First-principles data

| crystal | symmetry | system | functional | result |
|---|---|---|---|---|
| K3Tl3Bi2 | No. 63 | - | r2SCAN+rVV10 | G-modulus 7 GPa; Young's modulus 19 GPa |
| SbTe2 | No. 164 | - | r2SCAN+rVV10 | mass per unit volume 6.56 g/cm3; formation energy ΔEcp relative to the most competing phases 64 meV atom⁻¹; energy of cohesion 2.64 eV/atom; electronic DOS g(EF) 0.68 per eV per atom |
| Zr3GeSi | No. 65 | (311) surface plane | r2SCAN | surface energy 1.89 J/m^2 |
| AgAlSeS | No. 9 | - | r2SCAN+rVV10 | mass per unit volume 4.53 g/cm3; formation energy ΔEcp relative to the most competing phases 3 meV atom⁻¹; energy of cohesion 3.98 eV/atom |
| SrAu2Al3 | No. 12 | (11-3) surface plane | the study of adsorption in HSE06+D4 (starting from r2SCAN's structures) | HSE06-D4 adsorption energy of OH -1.52 eV; Cl adsorption energy (HSE06+D4) -2.02 eV; E_ads(Cl) − E_ads(OH) (HSE06+D4) -0.50 eV |
| La4Ge5Si2 | P2/m | - | r2SCAN | net magnetic moment μ 0.00 μB per atom |
| Na4Ba3As4 | Immm | - | HSE06 | calculated E_gap 0.54 eV |
| Nd5Ge3C | No. 193 | - | r2SCAN | mass per unit volume 6.88 g/cm3; formation energy ΔEcp relative to the most competing phases 86 meV atom⁻¹; electronic DOS g(EF) 0.93 per eV per atom |
| Y3Fe2Si3 | No. 63 | - | r2SCAN | mean atomic volume 18.9 A^3/atom |
| ZrTi2O6 | C2/m | - | evGW0 | calculated E_gap 5.38 eV |
| La5Si4 | No. 92 | (102) surface plane | r2SCAN | work function φ 3.02 eV |
| Ba3Sn2P4 | P21/c | - | r2SCAN | bulk modulus B0 41 GPa |
| Ag2InBSe4 | I-4 | interstitial Co | r2SCAN, against HSE06's band edges | donor level below the CBM 0.34 eV; distance of the deepest charge transition level from the closer band edge 0.36 eV |
| CuAlSiSe4 | No. 82 | - | a search for surface states (r2SCAN) | surface band gap (semilocal DFT) 1.51 eV |
| Bi13O20 | No. 197 | - | r2SCAN+rVV10 | bulk modulus B0 63 GPa |
| YTa3N6 | No. 11 | - | r2SCAN | mean atomic volume 10.7 A^3/atom |